Relaxed structures from a DFT study of the etch step (*O)3Si(NH2) + H2O(g) → (*O)2Si(NH2)(OH) + *OH (H2O breaking the Si-O back bond) on α-cristobalite SiO2(101) with 4.9 NH2 per nm²

They can include metastable forms, forms that only their symmetry keeps from distorting, and reference structures, such as a clean host or a free molecule. Many lattices were held, and may come from another functional. Learned potentials proposed many of the starting structures, and made any amorphous part.

A slab (26 H, 8 N, 57 O and 32 Si atoms), relaxed in r2SCAN+rVV10 with the first 40 atoms held:
123
Lattice="12.8567 0 0 -2.0524 12.6918 0 0 0 22.5" pbc="T T F"
H 7.08 2.814 6
H 3.353 5.987 6
H -0.375 9.16 6
H 8.755 12.333 6
H 1.73 0.184 6.474
H 10.859 3.357 6.474
H 7.132 6.53 6.474
H 3.405 9.703 6.474
O 5.86 1.102 7.332
O 2.133 4.275 7.332
O 11.262 7.448 7.332
O 7.535 10.621 7.332
Si 6.589 2.542 7.355
Si 2.862 5.715 7.355
Si -0.866 8.888 7.355
Si 8.264 12.061 7.355
Si 2.254 0.295 7.843
O 9.267 0.518 7.774
Si 11.383 3.467 7.843
O 5.539 3.691 7.774
Si 7.656 6.64 7.843
O 1.812 6.864 7.774
Si 3.929 9.813 7.843
O 10.941 10.037 7.774
O 0 2.816 7.898
O 9.129 5.989 7.898
O 5.402 9.162 7.898
O 1.675 12.335 7.898
Si 5.232 0.017 8.345
O 2.383 1.84 8.29
Si 1.505 3.19 8.345
O 11.512 5.013 8.29
Si 10.634 6.363 8.345
O 7.785 8.186 8.29
Si 6.907 9.536 8.345
O 4.058 11.358 8.29
O 7.806 2.577 8.414
O 4.078 5.75 8.414
O 0.351 8.923 8.414
O 9.481 12.096 8.414
Si 10.779 11.239 8.849
Si 9.104 1.718 8.85
O 10.407 2.674 8.862
Si 5.377 4.892 8.851
O 6.681 5.845 8.867
Si 1.647 8.066 8.852
O 2.957 9.022 8.877
O -0.769 12.19 8.867
O 5.289 0.637 9.834
O 1.55 3.835 9.819
O 10.681 7.001 9.822
O 6.901 10.156 9.838
O 8.906 1.129 10.335
O 10.576 10.67 10.345
O 5.17 4.315 10.351
O 1.428 7.506 10.351
Si 4.733 0.461 11.335
O 0.163 2.173 11.306
Si 0.94 3.589 11.287
O 9.238 5.409 11.334
Si 10.077 6.79 11.299
O 5.745 8.287 11.283
Si 6.364 9.789 11.315
H 4.308 10.689 11.438
O 2.102 11.642 11.46
O 3.554 1.544 11.592
O -0.082 4.788 11.63
O 9.091 8.019 11.633
Si 9.493 1.355 11.826
Si 2.025 7.644 11.848
O 5.185 10.794 11.83
Si -1.662 10.859 11.829
O 7.239 3.78 11.943
Si 5.751 4.395 11.857
O 3.509 7.006 11.884
O -0.163 10.252 11.864
O 10.948 0.663 11.956
O 9.676 2.933 12.159
O 2.148 9.185 12.332
O -1.573 12.411 12.268
O 5.91 0.738 12.388
Si 12.462 1.08 12.365
O 2.147 3.606 12.367
Si 8.753 4.246 12.35
O 5.824 5.911 12.415
O 11.283 6.785 12.376
Si 5.03 7.315 12.366
O 7.563 9.968 12.378
Si 1.327 10.59 12.431
Si 3.406 2.666 12.765
O 4.768 3.556 12.842
Si -0.276 5.906 12.792
Si 8.895 9.134 12.798
O 8.495 0.673 12.874
O 1.05 6.843 12.866
O 10.222 10.068 12.864
Si 7.027 0.631 13.562
N -0.185 1.738 13.928
N 8.938 4.83 13.942
N 5.153 8.017 13.924
H 5.17 11.204 13.892
H -0.375 2.732 14.049
N 1.376 11.207 13.999
H 8.709 5.805 14.116
H 4.609 8.857 14.086
H 1.366 12.21 14.156
N 3.148 1.919 14.273
N -0.537 5.164 14.302
N 8.637 8.405 14.316
H 6.159 2.658 14.384
O 4.889 11.953 14.435
H 2.171 1.796 14.526
N 6.813 1.933 14.645
H 11.343 5.041 14.557
H 7.674 8.384 14.63
H 12.284 1.222 14.706
H 8.567 4.239 14.676
H 5.005 7.385 14.7
H 1 10.701 14.784
H 3.713 2.173 15.068
H 0.022 5.442 15.094
H 9.268 8.611 15.075
H 6.764 1.721 15.63

A slab (26 H, 8 N, 57 O and 32 Si atoms), relaxed in r2SCAN+rVV10 with the first 40 atoms held:
123
Lattice="12.8567 0 0 -2.0524 12.6918 0 0 0 22.5" pbc="T T F"
H 7.08 2.814 6
H 3.353 5.987 6
H -0.375 9.16 6
H 8.755 12.333 6
H 1.73 0.184 6.474
H 10.859 3.357 6.474
H 7.132 6.53 6.474
H 3.405 9.703 6.474
O 5.86 1.102 7.332
O 2.133 4.275 7.332
O 11.262 7.448 7.332
O 7.535 10.621 7.332
Si 6.589 2.542 7.355
Si 2.862 5.715 7.355
Si -0.866 8.888 7.355
Si 8.264 12.061 7.355
Si 2.254 0.294 7.843
O 9.266 0.518 7.774
Si 11.383 3.467 7.843
O 5.539 3.691 7.774
Si 7.656 6.64 7.843
O 1.812 6.864 7.774
Si 3.929 9.813 7.843
O 10.942 10.037 7.774
O 0 2.816 7.898
O 9.129 5.989 7.898
O 5.402 9.162 7.898
O 1.675 12.335 7.898
Si 5.232 0.017 8.345
O 2.383 1.84 8.29
Si 1.505 3.19 8.345
O 11.512 5.013 8.29
Si 10.634 6.363 8.345
O 7.785 8.186 8.29
Si 6.907 9.536 8.345
O 4.058 11.358 8.29
O 7.806 2.577 8.414
O 4.078 5.75 8.414
O 0.351 8.923 8.414
O 9.48 12.096 8.414
Si 9.101 1.718 8.856
O 10.407 2.672 8.866
Si 5.377 4.893 8.852
O 6.677 5.853 8.867
Si 1.648 8.065 8.851
O 2.954 9.026 8.876
Si 10.777 11.239 8.854
O -0.775 12.192 8.867
O 1.563 3.796 9.841
O 10.704 6.982 9.835
O 6.954 10.131 9.849
O 5.258 0.592 9.854
O 8.869 1.151 10.347
O 1.449 7.49 10.347
O 5.169 4.334 10.353
O 10.554 10.671 10.35
Si 1.482 3.149 11.318
O 9.33 5.329 11.316
Si 10.609 6.319 11.302
Si 6.906 9.498 11.331
O 1.647 11.729 11.318
Si 3.013 12.616 11.314
O 0.227 2.129 11.354
O 5.54 8.62 11.441
H 4.16 10.708 11.409
O 11.944 5.48 11.646
O 8.177 8.529 11.606
O 2.83 2.328 11.659
O 4.242 11.62 11.717
Si 9.476 1.302 11.838
O 10.965 0.673 11.871
O 7.241 3.887 11.94
Si 5.756 4.501 11.853
Si 2.003 7.685 11.855
Si 11.083 10.808 11.873
O 3.493 7.079 11.983
O -0.318 10.126 12.013
O 9.588 2.851 12.288
O 5.837 6.056 12.303
O 2.093 9.248 12.265
O 5.04 1.117 12.397
Si 12.453 1.053 12.391
Si 8.763 4.237 12.373
O 1.326 4.341 12.396
Si 5.006 7.44 12.432
O 10.458 7.495 12.399
Si 1.187 10.596 12.396
O 6.95 10.67 12.415
O -1.642 12.34 12.364
Si 3.972 2.278 12.805
Si 0.224 5.467 12.799
Si 9.305 8.571 12.774
O 10.035 10.027 12.845
O 8.533 0.511 12.882
O 4.789 3.685 12.868
O 1.015 6.89 12.864
Si 6.61 11.74 13.584
N 9.003 4.888 13.932
N 1.458 11.246 13.935
H 4.432 11.59 13.895
N -0.251 1.721 13.951
N 5.248 8.041 14.011
H 12.401 2.713 14.061
H 8.732 5.858 14.092
H 1.242 12.221 14.122
N 8.553 8.145 14.238
H 5.013 9.011 14.201
N 3.214 1.876 14.273
H 2.203 1.966 14.332
N -0.529 5.046 14.261
H 11.313 5.118 14.3
H 7.538 8.218 14.285
O 5.237 11.386 14.393
H 8.695 11.131 14.469
H 12.182 1.199 14.709
H 8.748 4.316 14.726
N 7.886 11.686 14.71
H 5.002 7.458 14.799
H 1.371 10.677 14.763
H -0.109 5.28 15.148
H 8.972 8.394 15.122
H 3.654 2.07 15.159
H 7.677 11.635 15.695
